When the neutral La vacancy in tetragonal La2Ir3NiP4 [P-4m2] (calculated in a cell of 40 atoms) is calculated with r2SCAN, the mean outward shift of the defect site's first shell of neighbours is -0.037 Å and the largest shift of a host atom is 0.336 Å.
When a neutral P vacancy in Ga3NP2 [I-4m2] (30-atom cell) is calculated with r2SCAN, the mean outward shift of the defect site's first shell of neighbours is -0.269 Å and the largest shift of a host atom is 0.425 Å.
When the neutral O vacancy in cubic Ba2AlTaO6 [Fm-3m] (calculated in a cell of 40 atoms) is calculated with r2SCAN, the mean outward shift of the defect site's first shell of neighbours is 0.039 Å and the largest shift of a host atom is 0.060 Å.
When a neutral vanadium antisite on the Te site (site 5 of 7) in trigonal Mo3VSeTe7 [P3m1] (calculated in a cell of 36 atoms) is calculated with r²SCAN+rVV10 (remark: doubtful), the mean outward shift of the defect site's first shell of neighbours is 0.356 Å and the largest shift of a host atom is 0.462 Å.
We ran r2SCAN on the neutral Ti vacancy (14-fold site) in hexagonal Ti2Al [P6_3/mmc] (calculated in a cell of 36 atoms) and found that its mean outward shift of the defect site's first shell of neighbours is -0.011 Å and its largest shift of a host atom is 0.287 Å.
When the neutral Si vacancy in tetragonal Zn2SnSiAs4 [I-42m] (calculated in a cell of 32 atoms) is calculated with r2SCAN, the mean outward shift of the defect site's first shell of neighbours is -0.263 Å and the largest shift of a host atom is 0.273 Å.
We ran r2SCAN on a neutral O vacancy in LaOH [F-43m] (24-atom cell) and found that its mean outward shift of the defect site's first shell of neighbours is 0.087 Å and its largest shift of a host atom is 0.087 Å.
When a neutral Mo vacancy in Mo2CoNi [P4/mmm] (32-atom cell) is calculated with r2SCAN, the mean outward shift of the defect site's first shell of neighbours is -0.038 Å and the largest shift of a host atom is 0.062 Å.
We ran r2SCAN on a neutral Al antisite on the Ti site in trigonal TiMoAlN [P-3m1] (calculated in a cell of 32 atoms) and found that its mean outward shift of the defect site's first shell of neighbours is -0.033 Å and its largest shift of a host atom is 0.034 Å.
When the neutral Ni vacancy (next to 12 Co) in tetragonal MnCo5Ni2 [P4/mmm] (calculated in a cell of 32 atoms) is calculated with r2SCAN, the mean outward shift of the defect site's first shell of neighbours is -0.045 Å and the largest shift of a host atom is 0.049 Å.
We ran r2SCAN on the neutral Pt vacancy (site 2 of 3) in orthorhombic Pt5Sn [Cmmm] (calculated in a cell of 36 atoms) and found that its mean outward shift of the defect site's first shell of neighbours is -0.062 Å and its largest shift of a host atom is 0.148 Å.
We ran r2SCAN on a neutral W vacancy in Ta5WAl2C4 [P-3m1] (48-atom cell) and found that its mean outward shift of the defect site's first shell of neighbours is 0.012 Å and its largest shift of a host atom is 0.072 Å.